At the r2SCAN meta-GGA level, Sr2Ni2Ge [C2/c] shows an imaginary part of the interband dielectric function at 3 eV of 8.7 and an imaginary part of the interband dielectric function at 5 eV of 5.6. According to r²SCAN+rVV10, Ba5Zn3 [P4/mmm] has an imaginary part of the interband dielectric function at 0.5 eV of 30, an imaginary part of the interband dielectric function at 0.75 eV of 32, an imaginary part of the interband dielectric function at 1 eV of 27, an imaginary part of the interband dielectric function at 1.25 eV of 19, an imaginary part of the interband dielectric function at 1.5 eV of 17 and an imaginary part of the interband dielectric function at 2 eV of 9.2. According to r2SCAN meta-GGA, YRh2Ir3 [P6/mmm] has an imaginary part of the interband dielectric function at 0.5 eV of 116, an imaginary part of the interband dielectric function at 0.75 eV of 85, an imaginary part of the interband dielectric function at 1 eV of 66, an imaginary part of the interband dielectric function at 1.25 eV of 44, an imaginary part of the interband dielectric function at 1.5 eV of 33 and an imaginary part of the interband dielectric function at 2 eV of 22. According to r²SCAN+rVV10, AgIn3Bi [P2_1/m] has an imaginary part of the interband dielectric function at 3 eV of 9.0 and an imaginary part of the interband dielectric function at 5 eV of 2.4. At the r2SCAN meta-GGA level, La3Pd4Zn4 [Immm] shows an imaginary part of the interband dielectric function at 3 eV of 12 and an imaginary part of the interband dielectric function at 5 eV of 6.1. According to r2SCAN meta-GGA, Ti2NbMo [F-43m] has an imaginary part of the interband dielectric function at 0.5 eV of 45, an imaginary part of the interband dielectric function at 0.75 eV of 41, an imaginary part of the interband dielectric function at 1 eV of 30, an imaginary part of the interband dielectric function at 1.25 eV of 27, an imaginary part of the interband dielectric function at 1.5 eV of 24 and an imaginary part of the interband dielectric function at 2 eV of 21. According to r2SCAN meta-GGA, SrMg3Pd2 [P6/mmm] has an imaginary part of the interband dielectric function at 3 eV of 5.5 and an imaginary part of the interband dielectric function at 5 eV of 2.7. According to r2SCAN meta-GGA, RbTe2O6 [Fd-3m] has an imaginary part of the interband dielectric function at 3 eV of 0.11 and an imaginary part of the interband dielectric function at 5 eV of 2.0. At the r2SCAN meta-GGA level, MgPd5 [Cmmm] shows an imaginary part of the interband dielectric function at 3 eV of 9.8 and an imaginary part of the interband dielectric function at 5 eV of 5.0. According to r2SCAN meta-GGA, TiVSi2As2 [P4mm] has an imaginary part of the interband dielectric function at 3 eV of 25 and an imaginary part of the interband dielectric function at 5 eV of 17. According to r2SCAN meta-GGA, tantalum phosphide [I4_1md] has an imaginary part of the interband dielectric function at 3 eV of 15 and an imaginary part of the interband dielectric function at 5 eV of 14. According to r2SCAN meta-GGA, YAgZn2 [Cmcm] has an imaginary part of the interband dielectric function at 0.5 eV of 81, an imaginary part of the interband dielectric function at 0.75 eV of 44, an imaginary part of the interband dielectric function at 1 eV of 32, an imaginary part of the interband dielectric function at 1.25 eV of 23, an imaginary part of the interband dielectric function at 1.5 eV of 19 and an imaginary part of the interband dielectric function at 2 eV of 12. According to r2SCAN meta-GGA, WFe2Ir [I-4m2] has an imaginary part of the interband dielectric function at 0.5 eV of 52, an imaginary part of the interband dielectric function at 0.75 eV of 46, an imaginary part of the interband dielectric function at 1 eV of 42, an imaginary part of the interband dielectric function at 1.25 eV of 36, an imaginary part of the interband dielectric function at 1.5 eV of 30 and an imaginary part of the interband dielectric function at 2 eV of 30. According to r2SCAN meta-GGA, AlHf3N2 [P63/mmc] has an imaginary part of the interband dielectric function at 3 eV of 12 and an imaginary part of the interband dielectric function at 5 eV of 5.5. At the r2SCAN meta-GGA level, Ti2GaSb3 [P-4m2] shows an imaginary part of the interband dielectric function at 3 eV of 29 and an imaginary part of the interband dielectric function at 5 eV of 12. At the r2SCAN meta-GGA level, Nb5RhIr4 [P4/mmm] shows an imaginary part of the interband dielectric function at 3 eV of 25 and an imaginary part of the interband dielectric function at 5 eV of 14. At the r2SCAN meta-GGA level, ordered Fe2CoSn0.5Si0.5 [P-4m2] shows an imaginary part of the interband dielectric function at 3 eV of 12 and an imaginary part of the interband dielectric function at 5 eV of 6.7. At the r2SCAN meta-GGA level, YbSiO3 [Pm-3m] shows an imaginary part of the interband dielectric function at 3 eV of 1.3 and an imaginary part of the interband dielectric function at 5 eV of 1.1. At the r2SCAN meta-GGA level, Nb2Zn3Ga3 [Pmmm] shows an imaginary part of the interband dielectric function at 0.5 eV of 20, an imaginary part of the interband dielectric function at 0.75 eV of 17, an imaginary part of the interband dielectric function at 1 eV of 15, an imaginary part of the interband dielectric function at 1.25 eV of 14, an imaginary part of the interband dielectric function at 1.5 eV of 15 and an imaginary part of the interband dielectric function at 2 eV of 15. At the r2SCAN meta-GGA level, Hf2NiAs [P2_1/m] shows an imaginary part of the interband dielectric function at 3 eV of 13 and an imaginary part of the interband dielectric function at 5 eV of 12. At the r2SCAN meta-GGA level, La3Pt2Sn3 [Cmcm] shows an imaginary part of the interband dielectric function at 3 eV of 13 and an imaginary part of the interband dielectric function at 5 eV of 9.4. At the r2SCAN meta-GGA level, ScPtZn4 [P6/mmm] shows an imaginary part of the interband dielectric function at 3 eV of 9.8 and an imaginary part of the interband dielectric function at 5 eV of 9.1. According to r²SCAN+rVV10, Bi4As3 [R-3m] has an imaginary part of the interband dielectric function at 0.5 eV of 203, an imaginary part of the interband dielectric function at 0.75 eV of 115, an imaginary part of the interband dielectric function at 1 eV of 59, an imaginary part of the interband dielectric function at 1.25 eV of 61, an imaginary part of the interband dielectric function at 1.5 eV of 46 and an imaginary part of the interband dielectric function at 2 eV of 20. According to r2SCAN meta-GGA, URu2Zn [P4/mmm] has an imaginary part of the interband dielectric function at 0.5 eV of 48, an imaginary part of the interband dielectric function at 0.75 eV of 40, an imaginary part of the interband dielectric function at 1 eV of 51, an imaginary part of the interband dielectric function at 1.25 eV of 41, an imaginary part of the interband dielectric function at 1.5 eV of 35 and an imaginary part of the interband dielectric function at 2 eV of 33.